Computed values

Al11O15N [P1], at 300 kelvin / r²SCAN / median free path (heat carriers): 140 nm / median speed (heat carriers): 6.3 km/s / median lifetime (heat carriers): 17 ps
alpha-titanium nitride bromide [Pmmn], at 600 kelvin / r2SCAN+rVV10 / median free path (heat carriers): 8.9 nm / median speed (heat carriers): 3.3 km/s / median lifetime (heat carriers): 3.2 ps
tugtupite (Na4BeAlSi4O12Cl), at 300 kelvin / r²SCAN / median free path (heat carriers): 39 nm / median speed (heat carriers): 3.4 km/s / median lifetime (heat carriers): 11 ps
Sr2Mn3Sb2O2 [I4/mmm], at 300 K / r²SCAN / median free path (heat carriers): 15 nm / median speed (heat carriers): 2.1 km/s / median lifetime (heat carriers): 8.1 ps
CsGdMo2O8 [P2/c], at 600 K / r²SCAN / median free path (heat carriers): 0.93 nm / median speed (heat carriers): 1.6 km/s / median lifetime (heat carriers): 0.60 ps
Ca3Se2S [Immm], at 600 K / r2SCAN+rVV10 / median free path (heat carriers): 20 nm / median speed (heat carriers): 2.7 km/s / median lifetime (heat carriers): 7.6 ps
Sc4In2O9 [P-3c1], at 600 kelvin / r²SCAN / median free path (heat carriers): 37 nm / median speed (heat carriers): 3.6 km/s / median lifetime (heat carriers): 8.8 ps
BaSm2NiO5 [Immm], at 300 K / r2SCAN+U / median free path (heat carriers): 6.8 nm / median speed (heat carriers): 2.4 km/s / median lifetime (heat carriers): 3.0 ps
MnGaGe [P4/nmm], at 300 kelvin / r²SCAN / median free path (heat carriers): 23 nm / median speed (heat carriers): 2.4 km/s / median lifetime (heat carriers): 9.7 ps
Pa2N3Cl [C2/m], at 600 kelvin / r2SCAN+rVV10 / median free path (heat carriers): 17 nm / median speed (heat carriers): 2.4 km/s / median lifetime (heat carriers): 6.5 ps
Ti3TaN4 [Pm-3m], at 600 kelvin / r²SCAN / median free path (heat carriers): 27 nm / median speed (heat carriers): 3.8 km/s / median lifetime (heat carriers): 8.2 ps
spinel Mn ferrite, at 300 kelvin / r2SCAN+U / median free path (heat carriers): 120 nm / median speed (heat carriers): 3.6 km/s / median lifetime (heat carriers): 30 ps
CsPb [I41/acd], at 300 kelvin / r²SCAN / median free path (heat carriers): 13 nm / median speed (heat carriers): 0.99 km/s / median lifetime (heat carriers): 13 ps
ScGe (scandium monogermanide) [Cmcm], at 600 kelvin / r²SCAN / median free path (heat carriers): 19 nm / median speed (heat carriers): 2.9 km/s / median lifetime (heat carriers): 5.3 ps
LaO2 [P-1], at 300 kelvin / r²SCAN / median free path (heat carriers): 20 nm / median speed (heat carriers): 2.6 km/s / median lifetime (heat carriers): 7.2 ps
MnSbSe2Br [Pnma], at 300 kelvin / r2SCAN+rVV10 / median free path (heat carriers): 15 nm / median speed (heat carriers): 1.7 km/s / median lifetime (heat carriers): 9.5 ps
Ba3OSe2 [C2/c], at 300 K / r2SCAN+rVV10 / median free path (heat carriers): 12 nm / median speed (heat carriers): 1.6 km/s / median lifetime (heat carriers): 5.9 ps
BaLa2MnS5 [I4/mcm], at 300 K / r²SCAN / median free path (heat carriers): 15 nm / median speed (heat carriers): 2.3 km/s / median lifetime (heat carriers): 6.3 ps
beta-NaFeO2-type magnesium silicon nitride, at 300 kelvin / r²SCAN / median free path (heat carriers): 220 nm / median speed (heat carriers): 5.7 km/s / median lifetime (heat carriers): 35 ps
AlVO4 [Cmcm], at 600 K / r²SCAN / median free path (heat carriers): 17 nm / median speed (heat carriers): 4.1 km/s / median lifetime (heat carriers): 3.9 ps
BeTe [R-3m], at 600 K / r2SCAN+rVV10 / median free path (heat carriers): 30 nm / median speed (heat carriers): 2.4 km/s / median lifetime (heat carriers): 12 ps
UMoO5 [Pcca], at 300 kelvin / r2SCAN+U / median free path (heat carriers): 25 nm / median speed (heat carriers): 2.6 km/s / median lifetime (heat carriers): 7.3 ps
PtS2 [R-3m], at 600 K / r2SCAN+rVV10 / median free path (heat carriers): 98 nm / median speed (heat carriers): 3.0 km/s / median lifetime (heat carriers): 24 ps
ordered Zr0.5Ti0.5S3 [Pm], at 300 kelvin / r2SCAN+rVV10 / median free path (heat carriers): 31 nm / median speed (heat carriers): 2.9 km/s / median lifetime (heat carriers): 10 ps
Ba3Al2P4 [Pnma], at 600 kelvin / r2SCAN+rVV10 / median free path (heat carriers): 26 nm / median speed (heat carriers): 2.3 km/s / median lifetime (heat carriers): 11 ps
LaCuO3 [Ama2], at 300 kelvin / r²SCAN / median free path (heat carriers): 80 nm / median speed (heat carriers): 2.9 km/s / median lifetime (heat carriers): 23 ps
Hg3AsS4Cl [P63mc], at 300 K / r2SCAN+rVV10 / median free path (heat carriers): 20 nm / median speed (heat carriers): 1.3 km/s / median lifetime (heat carriers): 10 ps
half-Heusler lithium zinc arsenide, at 300 kelvin / r²SCAN / median free path (heat carriers): 25 nm / median speed (heat carriers): 2.5 km/s / median lifetime (heat carriers): 9.4 ps
CoInTeO6 [P312], at 300 kelvin / r2SCAN+U / median free path (heat carriers): 86 nm / median speed (heat carriers): 3.4 km/s / median lifetime (heat carriers): 22 ps
Li4Be3(PO4)3Br [P-43n], at 600 kelvin / r²SCAN / median free path (heat carriers): 52 nm / median speed (heat carriers): 3.5 km/s / median lifetime (heat carriers): 9.4 ps
Sn3SeS3 [P21/m], at 300 kelvin / r2SCAN+rVV10 / median free path (heat carriers): 5.9 nm / median speed (heat carriers): 1.5 km/s / median lifetime (heat carriers): 4.1 ps
AlPTe4 [P-42c], at 300 kelvin / r2SCAN+rVV10 / median free path (heat carriers): 15 nm / median speed (heat carriers): 1.4 km/s / median lifetime (heat carriers): 10 ps